Simulation summary

LiNiP2O7 [C2] was studied in DFT (PBEsol), where its near-Fermi-level density of states (DOS, window half-width ≈ 0.4 eV) equals 0.251 states/eV per atom, its degree of spin polarisation around EF equals 44.79 % and its highest spin magnetic moment among all atomic sites equals 0.824 μB.
trigonal Sn₂Si₄C₅Ge [P3m1] (under biaxial strain of -3% in the (0001) plane, other dimensions fixed) was studied in rev-vdW-DF2, where its near-Fermi-level density of states (DOS, window half-width ≈ 0.4 eV) equals 0.137 states/eV per atom, its strain energy per atom equals 32.83 meV atom⁻¹ and its ⟨σ∥⟩ (tension positive) equals -13.20 GPa.
LuLaIr6B4 [P6/mmm] (+3% uniaxial strain along [0001], other dimensions held) was studied in DFT (PBE), where its near-Fermi-level density of states (DOS, window half-width ≈ 0.4 eV) equals 0.371 states/eV per atom and its uniaxial stress (tension positive) equals 10.10 GPa.
hexagonal iron monoantimonide (FeSb) [P6₃/mmc] (nonmagnetic calculation) was studied in DFT (PBEsol), where its near-Fermi-level density of states (DOS, window half-width ≈ 0.4 eV) equals 1.281 states/eV per atom and its energy relative to the ferromagnetically initialized state equals 114.8 meV per Fe atom.
Within optB88-vdW, monoclinic SnPbSi₄Ge₆ [Pm] is found to have a near-Fermi-level density of states (DOS, window half-width ≈ 0.4 eV) of 0.061 states/eV per atom.
monoclinic InB₃N₄ [C2/m] (lattice fixed to that of GaB₃N₄) was studied in DFT (LDA), where its near-Fermi-level density of states (DOS, window half-width ≈ 0.4 eV) equals 0.092 states/eV per atom.
Within GFN1-xTB (tight binding), monoclinic PbSi₅C₂Ge₄ [Pm] is found to have a near-Fermi-level density of states (DOS, window half-width ≈ 0.4 eV) of 0.337 states/eV per atom.
rhombohedral Hf₈C₅ [R3̄m] (under biaxial strain of +2% in the (0001) plane, other dimensions fixed) was studied in DFT (PBEsol), where its near-Fermi-level density of states (DOS, window half-width ≈ 0.4 eV) equals 0.410 states/eV per atom, its strain energy per atom equals 15.97 meV atom⁻¹ and its ⟨σ∥⟩ (tension positive) equals 8.598 GPa.